DFT results

| formula | system | functional | remark | result |
|---|---|---|---|---|
| peroxide center from intrinsic hole trapping in amorphous In2O3 (q = +2) | on atoms within a few Å of an O site at the top of the valence band, originally bonded to In at 2.14 Å, In at 2.21 Å, In at 2.31 Å, In at 2.31 Å, Fermi level at the conduction band minimum, against the perfect film | hybrid DFT (HSE06) | a learned potential made the glass; not checked against measurements, and a related check on crystals missed; one site in one model | E^f (q = +2) 2.08 eV |
| HCOO on the (0001) surface of ruthenium precovered with 9.8 CO species per nm² | 1.02 nm² cell | r²SCAN+rVV10//rev-vdW-DF2 | the same calculation in rev-vdW-DF2 missed its lab check on clean surfaces | formation energy referenced to gas-phase H2O, CH4 and H2 0.87 eV; adsorption energy relative to that on the clean surface (positive = destabilized) 0.14 eV |
| Mo(HCl)(NH2)Cl adsorbed on the Mo/N-terminated (001) surface of β-Mo2N | - | optB88-vdW//rev-vdW-DF2 | the same calculation in rev-vdW-DF2 missed its lab check; some starts fell apart, so it may be short-lived | formation energy (reference phases: Mo(s), HCl(g), NH3(g), H2(g)) -2.76 eV |
| CH2N adsorbed on Al-terminated θ-CuAl2(001) precovered with 8.2 N per nm² | 1.46 nm² cell | RPBE//rev-vdW-DF2 | the same calculation in rev-vdW-DF2 missed its lab check on clean surfaces; the surface itself rearranges; the layer rearranges into a higher form than its reference, and a lower one may exist; the search may have missed a lower arrangement of the layer; may include a further rebuilding of the surface | formation energy referenced to gas-phase CH4, NH3 and H2 0.97 eV; adsorption energy relative to that on the clean surface (positive = destabilized) -0.17 eV |
| AlH adsorbed on Pt(111) | - | optB88-vdW//rev-vdW-DF2 | the same calculation in rev-vdW-DF2 missed its lab check | formation energy referenced to solid aluminum and H2 gas -2.17 eV |
| V_O defect in the interface region of Al2O3 on Al0.25Ga0.75N(0001) | 1.1 Å into the amorphous Al2O3 from interface 2, the N face, (000-1), of Al0.25Ga0.75N against Al2O3, at a site bonded to 3 Al, Fermi level at the VBM of Al0.25Ga0.75N, against O2 molecules | hybrid DFT (HSE06) | one site in one model; a nearby site is lower; a lower state of another sort isn't counted; a lower structure may be missing; not checked against measurements | defect formation energy E_f for q = +2 2.41 eV |
| two H at a single O vacancy site in amorphous In Ga Zn oxide with In, Ga and Zn in the atomic ratio 3:2:1 | mean over sites, Fermi level at the conduction band minimum, against ½O2 and ½H2 | DFT (r2SCAN) | a learned potential made the glass; not checked against measurements | E^f (q = +2) 2.28 eV; E^f (q = 0) 4.03 eV |
| O-O dimer formed by self-trapped holes (peroxide, defect charge +2) in an amorphous oxide with cation ratio In:Ga:Zn = 4:1:1 | on atoms within a few Å of an O site at the top of the valence band, originally bonded to Zn at 1.92 Å, Zn at 1.92 Å, In at 2.04 Å, Fermi level at the conduction band minimum, against the perfect film | DFT (r2SCAN) | a learned potential made the glass; not checked against measurements, and a related check on crystals missed; one site in one model | E^f (q = +2) 2.36 eV |
| SiH2CH3 adsorbed on Si-terminated C49-TiSi2(021) (axes a < c < b) | - | r²SCAN+rVV10//rev-vdW-DF2 | the same calculation in rev-vdW-DF2 missed its lab check | formation energy referenced to gas-phase CH4, SiH4 and H2 -0.88 eV |
| Cp adsorbed on W(110) | - | RPBE//rev-vdW-DF2 | the same calculation in rev-vdW-DF2 missed its lab check | formation energy relative to CH4(g) and H2(g) 5.33 eV |
| NH2 on the (110) surface of molybdenum precovered with 1.1 C6H6 species per nm² | 1.75 nm² cell | RPBE//rev-vdW-DF2 | the same calculation in rev-vdW-DF2 missed its lab check on clean surfaces | formation energy relative to NH3(g) and H2(g) -0.66 eV |
| CHCHCCHC adsorbed on Ni(111) | - | RPBE//rev-vdW-DF2 | the same calculation in rev-vdW-DF2 missed its lab check | formation energy relative to CH4(g) and H2(g) 7.59 eV |